First-principles data

When a Ga dopant on a Si site (site 5 of 5) in HfCo2NiSi5 (P3m1) (1 in 20) is calculated with PBEsol, the density of states within about 0.4 eV of the Fermi energy is 0.400 states/eV per atom.

When neutral antisite Zn on the Ga sublattice in Sc4RhZnGa2 (R-3m) (32-atom cell) is calculated with PBEsol, the density of states within about 0.4 eV of the Fermi energy is 0.560 states/eV per atom.

We ran PBEsol on a Mg dopant on an In site in Pd2ZnIn (P4/mmm) (1 in 8) and found that its density of states within about 0.4 eV of the Fermi energy is 0.373 states/eV per atom.

When SrCaAg4Al4 (Imma) is calculated with PBEsol, the density of states within about 0.4 eV of the Fermi energy is 0.503 states/eV per atom and the mixing enthalpy with respect to P4/nmm SrAg2Al2 and P4/nmm CaAg2Al2 is 0.658 meV/atom.

We ran LDA on HfZr4Se7Te3 (P3m1) (remark: doubtful: the average over energy may be far from the value at the Fermi level itself, and can even change the other way) and found that its density of states within about 0.4 eV of the Fermi energy is 0.268 states/eV per atom.

We ran HSE06 on a neutral Zn vacancy in MoZn3 (Pm-3m) (32-atom cell) and found that its density of states within about 0.4 eV of the Fermi energy is 0.203 states/eV per atom.

We ran PBEsol on a Sn dopant on an Al site (site 2 of 2) in Ti4CuAl3 (P4/mmm) (1 in 12) and found that its density of states within about 0.4 eV of the Fermi energy is 0.871 states/eV per atom.

When Y2Au (Pnma) is calculated with OFR2, the density of states within about 0.4 eV of the Fermi energy is 0.847 states/eV per atom.

When a neutral Ge-on-Ti antisite in TiRuGe (Pnma) (24-atom cell) is calculated with PBEsol, the density of states within about 0.4 eV of the Fermi energy is 0.538 states/eV per atom.

We ran PBEsol on a Ta dopant on a Sc site (next to 2 In, 2 Mg and 8 Sc) in MgSc6In (P4/mmm) (1 in 24) and found that its density of states within about 0.4 eV of the Fermi energy is 1.400 states/eV per atom.

We ran r²SCAN on orthorhombic GdTiO3 and found that its density of states within about 0.4 eV of the Fermi energy is 0.388 states/eV per atom and its largest atomic spin magnetic moment is 6.792 μB.

We ran BEEF-vdW on a Cd dopant on a Sc site in Y2ScRh3 (P4/mmm) (1 in 4) and found that its density of states within about 0.4 eV of the Fermi energy is 0.465 states/eV per atom.

We ran r²SCAN on a Ge dopant on an As site in Sn2AsTe (R3m) (1 in 7) and found that its density of states within about 0.4 eV of the Fermi energy is 0.418 states/eV per atom.

When In2Al2N3P (P3m1) is calculated with r²SCAN, the density of states within about 0.4 eV of the Fermi energy is 0.129 states/eV per atom.

We ran r²SCAN on Au substituting for Ag in Ni4AgIn (F-43m) (1 in 4) (remark: not the ground state; doubtful) and found that its density of states within about 0.4 eV of the Fermi energy is 0.992 states/eV per atom.

We ran MS-PBEl on a neutral Hf-on-Ti antisite in HfTiCr4 (F-43m) (24-atom cell) and found that its density of states within about 0.4 eV of the Fermi energy is 0.688 states/eV per atom.

When an Au dopant on a Ni site in CoNi2Ga6 (P-3m1) (1 in 8) is calculated with PBEsol, the density of states within about 0.4 eV of the Fermi energy is 0.516 states/eV per atom.

We ran HSE06 on neutral antisite Nb on the Ti sublattice (site 1 of 4) in HfTi4NbN6 (P4mm) (48-atom cell) and found that its density of states within about 0.4 eV of the Fermi energy is 0.320 states/eV per atom.

When ScAu8Ga2 (P-1) is calculated with r²SCAN, the density of states within about 0.4 eV of the Fermi energy is 0.278 states/eV per atom.

When Cr substituting for W in Ti3WAl2 (P4/mmm) (1 in 4) is calculated with HSE06, the density of states within about 0.4 eV of the Fermi energy is 0.426 states/eV per atom.

We ran rev-vdW-DF2 on a Pd dopant on a Rh site in RhSn2 (I4/mcm) (1 in 8) and found that its density of states within about 0.4 eV of the Fermi energy is 0.387 states/eV per atom.

When neutral N in an interstitial position in Hf2Pd (Fd-3m) (24-atom cell) is calculated with vdW-DF, the density of states within about 0.4 eV of the Fermi energy is 1.016 states/eV per atom.

When CaAg6Al6 (C2/m) is calculated with mBEEF, the density of states within about 0.4 eV of the Fermi energy is 0.278 states/eV per atom.

We ran PBEsol on an Y dopant on a Ti site in B2 TiRu (Pm-3m) (1 in 16) and found that its density of states within about 0.4 eV of the Fermi energy is 0.300 states/eV per atom.

We ran HSE06 on Ca3HfPd4 (P4/mmm) (remark: doubtful) and found that its density of states within about 0.4 eV of the Fermi energy is 0.411 states/eV per atom.

When Al substituting for Si in Ti10Ge3Si3 (P-62m) (1 in 6) is calculated with HISS, the density of states within about 0.4 eV of the Fermi energy is 0.388 states/eV per atom.

We ran r2SCAN+SOC on a neutral Sn interstitial in CaSn2Sb (P4/mmm) (32-atom cell) and found that its density of states within about 0.4 eV of the Fermi energy is 0.396 states/eV per atom.

When neutral N in an interstitial position in Ti2WGe2 (P4/mbm) (30-atom cell) is calculated with LDA, the density of states within about 0.4 eV of the Fermi energy is 0.558 states/eV per atom.

We ran LAK on La4BiAsSe2 (P2/m) and found that its density of states within about 0.4 eV of the Fermi energy is 0.420 states/eV per atom.

When a Sr dopant on a Ta site (site 1 of 2) in TaSe3 (P21/m) (1 in 12) is calculated with HISS, the density of states within about 0.4 eV of the Fermi energy is 0.093 states/eV per atom.

When Sc substituting for Ta in TaW3 (P4/mmm) (1 in 8) is calculated with PBEsol, the density of states within about 0.4 eV of the Fermi energy is 0.474 states/eV per atom.

We ran optB88-vdW on Sr2Zn2GeSn (P-6m2) and found that its density of states within about 0.4 eV of the Fermi energy is 0.312 states/eV per atom.